Calculated properties

r²SCAN run on tetragonal BaTiO₃ (110), terminated by a half layer of O over BaTiO finished: outward relaxation of surface O atoms relative to the slab center = -0.25 angstrom
r²SCAN run on Ag₃In(PO₄)₂ (110) [#12], terminated by AgO (out of AgPO) over P (out of AgPO) and 2 O finished: outward relaxation of surface Ag atoms relative to the slab center = -0.27 angstrom, outward relaxation of surface O atoms relative to the slab center = -0.14 angstrom
r²SCAN run on LiTaO2 [P63/mmc], (10-10) surface, ending in Ta (out of TaO2) over 2 O (out of TaO2) and 2 Li finished: outward relaxation of surface Ta atoms relative to the slab center = -0.08 angstrom
r²SCAN run on ordered Rb₀.₅Li₀.₅F (110) [#15], terminated by LiF over RbF finished: outward relaxation of surface F atoms relative to the slab center = 0.14 angstrom, outward relaxation of surface Li atoms relative to the slab center = -0.25 angstrom
r²SCAN run on FeNi₃ (20-1) [#12], terminated by a half layer of Fe over Ni finished: outward relaxation of surface Fe atoms relative to the slab center = -0.12 angstrom
r²SCAN run on Ca₅Pd₂Au (001) [#140], terminated by a half layer of Au over 2 Ca finished: outward relaxation of surface Au atoms relative to the slab center = -0.67 angstrom
r²SCAN run on ErTiGe [P4/nmm], (001) surface, ending in Er over Ge finished: outward relaxation of surface Er atoms relative to the slab center = -0.09 angstrom
r2SCAN+rVV10 run on Cs₃HgCl₅ (011) [#62], terminated by Cl over Cl and Hg finished: outward relaxation of surface Cl atoms relative to the slab center = -0.48 angstrom
r²SCAN run on BiNiSe (201) [#198], terminated by Ni over BiSe₂ finished: outward relaxation of surface Ni atoms relative to the slab center = -1.24 angstrom
r²SCAN run on ZrSi₂O₆ (110) [#15], terminated by O over ZrO finished: outward relaxation of surface O atoms relative to the slab center = 0.15 angstrom
r2SCAN+U run on Na2UO2(BO3) [Cmcm], (110) surface, ending in O over U finished: outward relaxation of surface O atoms relative to the slab center = -0.35 angstrom
r²SCAN run on La₂RhN₃ (001) [#71], terminated by N over La finished: outward relaxation of surface N atoms relative to the slab center = -0.02 angstrom
r2SCAN+rVV10 run on ordered HgTe₀.₂₅S₀.₇₅ (110) [#31], terminated by Te over Hg finished: outward relaxation of surface Te atoms relative to the slab center = 0.35 angstrom
r²SCAN run on TaRh₂ (001) [#62], terminated by Rh over Ta finished: outward relaxation of surface Rh atoms relative to the slab center = -0.20 angstrom
r2SCAN+U run on CuNi₉O₁₀ (10-3) [#2], terminated by CuNi₉O₁₀ over CuNi₉O₁₀ finished: outward relaxation of surface Ni atoms relative to the slab center = -0.04 angstrom, outward relaxation of surface O atoms relative to the slab center = 0.00 angstrom, outward relaxation of surface Cu atoms relative to the slab center = 0.12 angstrom
r2SCAN+rVV10 run on AgZnInSe₃ (010) [#8], terminated by AgZnInSe₃ over AgZnInSe₃ finished: outward relaxation of surface Ag atoms relative to the slab center = -0.60 angstrom, outward relaxation of surface Zn atoms relative to the slab center = -0.60 angstrom, outward relaxation of surface In atoms relative to the slab center = -0.49 angstrom
r²SCAN run on Sr₂CuGaO₃S (100) [#129], terminated by Sr₂CuGaO₃S over Sr₂CuGaO₃S finished: outward relaxation of surface Cu atoms relative to the slab center = -0.35 angstrom, outward relaxation of surface Ga atoms relative to the slab center = -0.09 angstrom, outward relaxation of surface S atoms relative to the slab center = 0.15 angstrom
r²SCAN run on SrLa₂RhO₆ (010) [#14], terminated by O over O and LaO finished: outward relaxation of surface O atoms relative to the slab center = -0.45 angstrom
r²SCAN run on CaTa₂O₆ (010) [#12], terminated by CaTa₂O₆ over CaTa₂O₆ finished: outward relaxation of surface Ca atoms relative to the slab center = -0.25 angstrom, outward relaxation of surface Ta atoms relative to the slab center = -0.09 angstrom
r²SCAN run on PtSnS (100) [#29], terminated by SnS over Pt finished: outward relaxation of surface Sn atoms relative to the slab center = -0.17 angstrom, outward relaxation of surface S atoms relative to the slab center = -0.04 angstrom
r²SCAN run on Ca₂Pd₃Al (0001) [#166], terminated by a half layer of Al over Ca finished: outward relaxation of surface Al atoms relative to the slab center = -0.29 angstrom
r²SCAN run on IrP₃O₉ (010) [#2], terminated by a half layer of O over a half layer of Ir, a half layer of O and O finished: outward relaxation of surface O atoms relative to the slab center = -0.02 angstrom
r²SCAN run on LaMgFe₂Al₇ (010) [#55], terminated by Al over LaAl₂ finished: outward relaxation of surface Al atoms relative to the slab center = -0.05 angstrom
r²SCAN run on NaLuS₂ (10-11) [#166], terminated by a half layer of Na over S finished: outward relaxation of surface Na atoms relative to the slab center = -0.19 angstrom
r²SCAN run on BiCd2O2(AsO4) [Cmc21], (010) surface, ending in 2 O over OAs finished: outward relaxation of surface O atoms relative to the slab center = -0.35 angstrom
r²SCAN run on Mg5Rh [C2/m], (100) surface, ending in Mg over Mg and MgRh finished: outward relaxation of surface Mg atoms relative to the slab center = -0.16 angstrom
r²SCAN run on ordered CuIn₀.₅Ga₀.₅O₂ (01-11) [#164], terminated by a half layer of Ga over O finished: outward relaxation of surface Ga atoms relative to the slab center = -0.95 angstrom
r²SCAN run on ordered ZnSn₀.₅Ge₀.₅N₂ (120) [#31], terminated by ZnN over Sn, N and ZnN finished: outward relaxation of surface N atoms relative to the slab center = 0.02 angstrom, outward relaxation of surface Zn atoms relative to the slab center = -0.24 angstrom
r²SCAN run on Cu₂BeGeSe₄ (001) [#121], terminated by a half layer of Cu over 2 Se finished: outward relaxation of surface Cu atoms relative to the slab center = -1.02 angstrom
r²SCAN run on Sr6Ge5N2 [Pmmn], (001) surface, ending in 2 Sr over 2 Ge finished: outward relaxation of surface Sr atoms relative to the slab center = 0.01 angstrom
r²SCAN run on CaAg (010) [#63], terminated by Ca over Ag finished: outward relaxation of surface Ca atoms relative to the slab center = -0.05 angstrom
r²SCAN run on MgPdF6 [R-3], (10-11) surface, ending in half a plane of Mg over F finished: outward relaxation of surface Mg atoms relative to the slab center = -1.53 angstrom